Calculated properties

PbS(100) [Fm3̄m]/TlAsS₂(001) [P2₁/c] stack | r2SCAN+rVV10 | work of separation (WoS): 0.456 J m-2 | smallest cross-interface atomic separation: 3.11 Å | interfacial dipole: 0.197 eV
CaZrO₃(010) [Pnma]/SrTiO₃(100) [Pm3̄m] heterojunction | r2SCAN+rVV10 with HSE06 band edges | valence band offset (CaZrO₃ relative to SrTiO₃): -0.464 eV | conduction band offset (CaZrO₃ relative to SrTiO₃): 1.83 eV
Pt(100) [Fm3̄m]/CuS₂(100) [Pa3̄] stack | r2SCAN+rVV10 | work of separation (WoS): 2.23 J m-2 | smallest cross-interface atomic separation: 2.21 Å | ΔΦ (Pt relative to CuS₂): 0.554 eV
Ca(110) [Fm3̄m]/Li₂AgSb(110) [F4̄3m] stack | r2SCAN+rVV10 | smallest cross-interface atomic separation: 2.85 Å | interfacial dipole: -0.963 eV
F-43m ZnSe(110) on I4/mcm BaTe2(112) | r2SCAN+rVV10 with HSE06 band edges | valence band offset (ZnSe relative to BaTe₂): -1.28 eV | conduction band offset (ZnSe relative to BaTe₂): -0.0200 eV
monolayer MoSi2N4 on Sb(0001) | r2SCAN+rVV10 with HSE06 band edges (remark: this method failed a lab check: a barrier's change between two contacts, against spectra) | Schottky barrier height for electrons: 0.595 eV | Schottky barrier height for holes: 1.78 eV
Zr₅Ge₃(101̄0) [P6₃/mcm]/Co₂FeSi(110) [Fm3̄m] stack | r2SCAN+rVV10 | work of separation (WoS): 3.81 J m-2 | smallest cross-interface atomic separation: 2.54 Å | ΔΦ (Zr₅Ge₃ relative to Co₂FeSi): -1.34 eV
Ni₃C(112̄3) [R3̄c]/Ru(101̄1) [P6₃/mmc] stack | r2SCAN+rVV10 | work of separation (WoS): 5.48 J m-2 | smallest cross-interface atomic separation: 1.99 Å | ΔΦ (Ni₃C relative to Ru): 0.279 eV
RbCl(100) [Fm3̄m]/CuGaSe₂(110) [I4̄2d] heterojunction, coincidence cell 2 | r2SCAN+rVV10 with HSE06 band edges | valence band offset (RbCl relative to CuGaSe₂): -2.48 eV | conduction band offset (RbCl relative to CuGaSe₂): 2.45 eV
Gd₃BiO₃(100) [C2/m]/Mg₃Sb₂(0001) [P3̄m1] heterojunction | r2SCAN+rVV10 with HSE06 band edges (remark: 4f levels left out) | valence band offset (Gd₃BiO₃ relative to Mg₃Sb₂): 0.923 eV | conduction band offset (Gd₃BiO₃ relative to Mg₃Sb₂): 1.03 eV
ZnAl₂Te₄(100) [I4̄]/Ga₂O₃(100) [C2/m] stack, coincidence cell 2 | r2SCAN+rVV10 | work of separation (WoS): 0.187 J m-2 | smallest cross-interface atomic separation: 3.16 Å | interfacial dipole: -0.340 eV
AlInAs₂(001) [P4̄m2] [zincblende (100)]/Sr₂TiO₄(001) [I4/mmm] heterojunction | r2SCAN+rVV10 with HSE06 band edges | valence band offset (AlInAs₂ relative to Sr₂TiO₄): 2.27 eV | conduction band offset (AlInAs₂ relative to Sr₂TiO₄): 0.132 eV
Th(100) [Fm3̄m]/InGaN₂(100) [Pmc2₁] [wurtzite (11-20)] contact | r2SCAN+rVV10 with HSE06 band edges (remark: this method failed a lab check: a barrier's change between two metals on one substrate) | Schottky barrier height for electrons: -0.0734 eV | Schottky barrier height for holes: 1.67 eV
Mg₃Ga₂Se₆ (C2, no. 5) | an estimate of the branch point (r2SCAN) | EBP − E_VBM: 1.35 eV
Ni₂Ge/Ge(110) stack | r²SCAN | interfacial energy: 0.784 J m-2
Al(110) [Fm3̄m]/AgInTe₂(110) [I4̄2d] contact | r2SCAN+rVV10 with HSE06 band edges (remark: this method failed a lab check: a barrier's change between two metals on one substrate) | Schottky barrier height for electrons: 0.0793 eV | Schottky barrier height for holes: 0.717 eV [experiment: Al on AgInTe2: Schottky barrier for holes 0.28 eV (ideality factor above 2.39, IPEYS)]